{"formula": "TiCl → Ti + Cl (gas phase)", "xc": "B2GP-PLYP-D3(BJ)//ωB97X-D3(BJ)", "remark": "not checked against measurements; a ground state's spin is unsure", "D_0 [eV]": 4.28}
{"formula": "gas-phase dissociation La(vinyl)Cl2 → La(vinyl)Cl + Cl", "xc": "r2SCAN-D4//ωB97X-D3(BJ)", "remark": "not checked against measurements", "D_0 [eV]": 5.32}
{"formula": "the gas-phase dissociation IrCl3(OH) → IrCl2(OH) + Cl", "xc": "B2GP-PLYP-D3(BJ)//ωB97X-D3(BJ)", "remark": "not checked against measurements; a ground state's spin is unsure", "D_0 [eV]": 2.33}
{"formula": "cleavage of the SnH(NH2)–NH2 bond in gas-phase SnH(NH2)2", "xc": "ωB97M-V//ωB97X-D3(BJ)", "remark": "not checked against measurements", "D_0 [eV]": 1.57}
{"formula": "cleavage of the Mo(CO)2–PH3 bond in gas-phase Mo(CO)2(PH3)", "xc": "r2SCAN-D4//ωB97X-D3(BJ)", "remark": "not checked against measurements; a ground state's spin is unsure", "D_0 [eV]": 1.93}
{"formula": "cleavage of the WO2(OH)–OH bond in gas-phase WO2(OH)2", "xc": "PBE0-D3(BJ)//ωB97X-D3(BJ)", "remark": "not checked against measurements", "D_0 [eV]": 5.05}
{"formula": "gas-phase dissociation Mo(NtBu)2(NMe2) → Mo(NtBu)(NMe2) + NtBu", "xc": "r2SCAN-D4//ωB97X-D3(BJ)", "remark": "not checked against measurements", "D_0 [eV]": 4.74}
{"formula": "gas-phase dissociation AcOtBu → (CH3)3COCO + CH3", "case": "parent molecule: tert-butyl acetate", "xc": "r2SCAN-D4//ωB97X-D3(BJ)", "remark": "not checked against measurements", "D_0 [eV]": 3.60}
{"formula": "the gas-phase dissociation SiMe3(OiPr) → SiMe3 + OiPr", "xc": "r2SCAN-D4//ωB97X-D3(BJ)", "remark": "not checked against measurements", "D_0 [eV]": 4.78}
{"formula": "cleavage of the ZrCl4–NH3 bond in gas-phase ZrCl4(NH3)", "xc": "PBE0-D3(BJ)//ωB97X-D3(BJ)", "remark": "not checked against measurements", "D_0 [eV]": 0.92}
{"formula": "the gas-phase dissociation WCl5(NHMe) → WCl4(NHMe) + Cl", "xc": "B2GP-PLYP-D3(BJ)//ωB97X-D3(BJ)", "remark": "not checked against measurements", "D_0 [eV]": 2.24}
{"formula": "removal of one chlorine atom from an isolated IrOCl molecule to leave IrO", "xc": "ωB97M-V//ωB97X-D3(BJ)", "remark": "not checked against measurements; a ground state's spin is unsure", "D_0 [eV]": 4.00}
{"formula": "gas-phase dissociation n-C4H10 → CH3CHCH2CH3 + H", "case": "parent molecule: butane", "xc": "CCSD(T)//ωB97X-D3(BJ)", "remark": "not checked against measurements", "D_0 [eV]": 4.17}
{"formula": "gas-phase dissociation ZnEt(OH) → Zn(OH) + C2H5", "xc": "ωB97M-V//ωB97X-D3(BJ)", "remark": "not checked against measurements", "D_0 [eV]": 2.99}
{"formula": "gas-phase dissociation GaMe3(NCMe) → GaMe2(NCMe) + CH3", "case": "NCMe: acetonitrile", "xc": "PBE0-D3(BJ)//ωB97X-D3(BJ)", "remark": "not checked against measurements", "D_0 [eV]": 3.18}
{"formula": "gas-phase dissociation YCl3(NCMe) → YCl3 + MeCN", "case": "NCMe: acetonitrile", "xc": "PBE0-D3(BJ)//ωB97X-D3(BJ)", "remark": "not checked against measurements", "D_0 [eV]": 1.34}